When gallium(III) antimonide (GaSb) (F-43m, No. 216) (constant hydrostatic P = 4 GPa, tension ∥ [111], other σij relaxed, σ and ε referenced to the state under P alone) is calculated with DFT (r2SCAN), the separation of the gallium–antimony neighbours most extended by the load at 0% applied tensile strain is 2.600 Å, the separation of the gallium–antimony neighbours most extended by the load at 1% applied tensile strain is 2.613 Å, the separation of the gallium–antimony neighbours most extended by the load at 2.5% applied tensile strain is 2.632 Å, the separation of the gallium–antimony neighbours most extended by the load at 5% applied tensile strain is 2.671 Å, the separation of the gallium–antimony neighbours most extended by the load at 7.5% applied tensile strain is 2.716 Å and the separation of the gallium–antimony neighbours most extended by the load at 10% applied tensile strain is 2.765 Å.